Simulation summary

rhombohedral Sb, under biaxial strain of +1% in the (0001) plane / DFT (PBEsol) / lowest optical phonon frequency at Γ (imaginary shown as negative) 81.74 cm^-1
Ni2AgCuSn4 (space group P2/m) / DFT (r2SCAN) / V/N 18.8 Å³ per atom
Zr2TiNiSi4 (space group Pm), -2% axial strain in the [010] direction / PW91 / density of states N(E) averaged over approximately E_F ± 0.2 eV 0.524 states/eV per atom
BaSrTi2O6 (space group P4mm) / PBEsol+U (remark: doubtful) / hole effective mass m_h* harmonically averaged over directions 1.196 m₀
Hf3Si3N8 (space group C2) / DFT (PBEsol) / effective mass of electrons 0.63 m₀
IrIn2 (space group Fddd) / DFT (PBE) / distance from iridium to the furthest atom in its first coordination sphere 2.899 Å
HfSSe (space group P3m1), -1.5% biaxial strain in the (0001) plane / r²SCAN+D3(BJ) / effective mass of electrons 0.49 m₀
hcp Y (space group P63/mmc), -0.75% uniaxial strain along [11-20] / DFT (r2SCAN) / a-axis length 3.685 Å / unit cell dimension c 5.711 Å / ρ 4.419 g/cm³ / mean distance to the closest neighbouring atom 3.555 Å / minimum distance from Y to its nearest neighbors 3.555 Å / distance from yttrium to the furthest atom in its first coordination sphere 3.685 Å [experiment: unstrained Y (P63/mmc): density = 4.457 g/cm³ (given as specific gravity); unstrained Y (hcp, P63/mmc): a = 3.65, c = 5.741 Å (298 K)]
ordered W0.5Mo0.5 (space group Imma), +1.2% axial strain in the [010] direction / DFT (PBEsol) / V/N 15.6 Å³ per atom
Ca4CI4 (space group I4/mmm), P = 4.5 GPa / PBE+D3(BJ) / V/N 25.8 Å³ per atom
SnGeSeTe (space group Pmc2_1), under biaxial strain of +2% in the (100) plane / rev-vdW-DF2 / E_strained − E_unstrained 2.783 meV atom⁻¹ / average in-plane stress (tensile positive) 0.800 GPa
ordered Sb2S1.5Te1.5, nanosheet, in-plane ε_xx = ε_yy = +1% / DFT (PBE) (remark: doubtful) / hole effective mass m_h* harmonically averaged over directions 0.417 m₀
ordered Sn0.5Ge0.5 (space group R-3m), +2.25% axial strain in the [11-20] direction / DFT (PBE) / calculated energy band gap 0.00 eV
Al2AsSb (space group Cm), Cm order with 61% unlike pairs / DFT (r2SCAN) (remark: doubtful: it includes the strain energy of another functional's geometry) / E − E(Cm order, 44% unlike pairs) -10.31 meV atom⁻¹
HfTaW (space group Imma) / SevenNet-0 (machine-learned potential) / isotropic shear modulus μ (Hill approximation) 38.13 GPa / VRH-averaged elastic modulus E 107.2 GPa
Zn4S2SeTe (space group Pmm2) / DFT (PBEsol) / Debye temperature from elastic wave velocities 287.6 K
LiLa4AuO8 (space group Cmmm), uniaxial [001] strain of +4.5%, laterally clamped / DFT (PBE) / hole effective mass m_h* harmonically averaged over directions 3.638 m₀
YMn3Fe4O12 (space group Immm) / PBE+U / V/N 10.6 Å³ per atom
CdZn2O3 (space group P3m1) / DFT (PBE) / formation energy -1.25 eV per atom
TiOF2 (space group P4/mmm), P = 3 GPa / DFT (PBEsol) / hole effective mass m_h* harmonically averaged over directions 0.520 m₀
Zn2Ge2C3 (space group R3m) / DFT (PBEsol) / V/N 12.1 Å³ per atom
CoPtAl2 (space group P4/mmm) / DFT (PBE) / density of states N(E) averaged over approximately E_F ± 0.2 eV 0.320 states/eV per atom / mean Fermi speed 6.371 10⁵ m/s / DOS spin polarization near E_F 21.99 % / isotropic shear modulus μ (Hill approximation) 66.03 GPa / VRH-averaged elastic modulus E 176.4 GPa / C11 213.6 GPa
ordered Al0.25In0.75P (space group P-43m) / DFT (LDA) / formation energy -0.31 eV per atom
Pb3C2Ge (space group P3m1), P = 2 GPa / DFT (PBEsol) / density of states N(E) averaged over approximately E_F ± 0.4 eV 0.241 states/eV per atom
NiGe2 (space group Cmce), +2% biaxial strain in the (001) plane / DFT (r2SCAN) / distance from germanium to the furthest atom in its first coordination sphere 3.111 Å / lattice strain Δd/d_0 of the (001) planes -1.222 %
In3GaSe4 (space group I422), at 0.5 GPa / DFT (r2SCAN) / V/N 26.7 Å³ per atom
ordered W0.5Mo0.5Te2 (space group Cm), +1.6% axial strain in the [010] direction / rev-vdW-DF2 / V/N 25.8 Å³ per atom
chalcopyrite MgSiAs2 / DFT (r2SCAN) / effective mass of electrons 0.35 m₀
Ba2TiNbO6 (space group P4/mmm) / DFT (PBE) / density of states N(E) averaged over approximately E_F ± 0.2 eV 0.223 states/eV per atom
PtNiGeSi (space group Pm) / DFT (PBE) / V/N 14.7 Å³ per atom
ordered Mg0.75Zn0.25O (space group Imm2) / DFT (PBE) / distance from magnesium to the furthest atom in its first coordination sphere 2.155 Å
Ba2ZrSnO6 (space group Fm-3m), under +3.6% shear between [001] and [110] / DFT (PBEsol) (remark: doubtful) / hole effective mass m_h* harmonically averaged over directions 1.204 m₀